1. ZrRb2Br6, film, in (111) orientation,, about 12 Å thick (on the ordered crystal's own axes), with K for the outermost Rb: GGA-PBEsol E_vac − E_CBM 3.69 eV
2. tetragonal AuNiTaTi (#99): GGA-PBEsol C13 152.4 GPa, C33 269.0 GPa, C44 109.4 GPa, polycrystalline Poisson's ratio ν (Hill average) 0.314, speed of sound (longitudinal, polycrystalline) 4.784 km s⁻¹, polycrystalline transverse sound velocity 2.493 km s⁻¹
3. rhombohedral Te2Se (#160), two-dimensional (2D) nanosheet, 1 layer: HSE06+D3(BJ) computed E_g 1.15 eV
4. rhombohedral WMn3O6 (#148), neutral O interstitial (O_{i}), 40-atom cell: GGA-PBEsol (remark: not the ground state) total spin magnetic moment of the cell 58 μ_B, max. atomic spin moment m_s 4.173 μ_B
5. Ca2MgAsSb (Cmc21), (100) surface, 6.6 Å film: HSE computed E_g 0.78 eV
6. tetragonal InPtRh2 (#123), Cd at the In position (CdIn), 1 in 8: LDA (VWN) density of states within about 0.4 eV of the Fermi energy 0.968 states/eV per atom
7. orthorhombic Hg2MgS3 (#36): HSE formation energy -0.66 eV/atom
8. orthorhombic PdTe2 (palladium ditelluride) (#62), Br at the Te position (BrTe) (site 2 of 2), 1 in 16: HSE density of states within about 0.4 eV of the Fermi energy 0.374 states/eV per atom
9. tetragonal RhMo4V5 (#123): r²SCAN+rVV10 volume 14.1 Å^3/atom
10. monoclinic Al4Ti7NaN4 (#6), close pair: PET-OMAD-S (machine-learned potential) pair binding energy (negative = bound) -0.126 eV
11. monoclinic Al2Cu4Sr3 (#12), K at the Sr position (KSr) (15-fold site), 1 in 9: PET-OMAD-S (machine-learned potential) energy of substitution 1.12 eV
12. tetragonal Zn5NiTi2 (#139), (100) facet, 7.7 Å film: r²SCAN (remark: doubtful) net spin moment 0.31 μB/atom
13. BaAgIn6 (P4/mmm): r²SCAN density of states within about 0.4 eV of the Fermi energy 0.317 states/eV per atom
14. Fe4CaSb12 skutterudite, neutral vacant Sb site (VSb), 34-atom cell, from the pure elements: MACE-MPA-0 (machine-learned potential) defect formation energy 2.25 eV
15. Ba2SrCaSe4 (P2/m): HSE computed largest energy gap near the Fermi level 2.792 eV, computed highest occupied to lowest unoccupied eigenvalue gap 2.792 eV
16. Zr3TiTe8 (C2/m): r²SCAN+rVV10 density of states within about 0.4 eV of the Fermi energy 0.313 states/eV per atom
17. tetragonal AlCoTa4 (#124): EAM (force field) (remark: without LO-TO splitting) highest optical phonon frequency at Γ 386 cm^-1
18. tetragonal AlRu2Mo (#123), (110) facet, 6.3 Å film: HSE workfunction 4.81 eV
19. trigonal Au6Ca2Sb (#164), (10-10) facet, 11.0 Å film: HSE computed E_g 0.00 eV
20. tetragonal ZnCd4Te5 (#82), (100) facet, 20.2 Å film: r²SCAN+D4 E_vac − E_CBM 4.21 eV
21. rhombohedral Ga7P4As2Sb (#160), In at the Ga position (InGa) (site 3 of 7), 1 in 21: GGA-PBEsol (remark: doubtful: it relaxed to a cell whose proportions differ from the given one's by over 8%) energy of substitution 0.40 eV
22. Fr4OCl2 (I4/mmm), (100) surface, 11.6 Å film: HSE mean nearest-neighbor separation 3.037 Å, slab thickness d between the centres of the outermost atoms 9.656 Å, minimum distance between any two atoms 2.679 Å
23. Y3Rh2AuIn3 (P-62m), Cd substituting for In, 11.1% Cd: HISS density of states within about 0.4 eV of the Fermi energy 0.495 states/eV per atom
24. tetragonal PtBaGe3 (#107), Bi at the Ge position (BiGe) (5-fold site), 1 in 15: GGA-PBEsol energy of substitution 0.53 eV
25. tetragonal Pd2RuTa (#123), Zr at the Ta position (ZrTa), 1 in 8: r²SCAN+SOC density of states within about 0.4 eV of the Fermi energy 0.665 states/eV per atom
26. monoclinic In2AsSb (#12), (100) facet, 13.5 Å film: GGA-PBEsol surface energy σ 0.66 J m⁻²
27. trigonal RhSrNaF6 (#149): ωB97X computed largest energy gap near the Fermi level 10.32 eV, computed highest occupied to lowest unoccupied eigenvalue gap 10.32 eV
28. rhombohedral GaGeSb (#166): HSE density of states within about 0.4 eV of the Fermi energy 0.056 states/eV per atom
29. SnNi2Nb, film, in (110) orientation,, about 11 Å thick, with Al for the outermost Sn: GGA-PBEsol density of states within about 0.2 eV of the Fermi energy 0.697 states/eV per atom
30. PdIrNb2, film, in (110) orientation,, about 8 Å thick: r²SCAN workfunction 4.18 eV
31. orthorhombic Al2ReMn3 (#38): HSE computed E_g 0.00 eV
32. BaGa2O4 (Ama2), neutral Ga vacancy, 42-atom cell: HSE average outward movement of the atoms coordinating the defect site -0.031 Å, largest displacement magnitude among host-lattice atoms 1.341 Å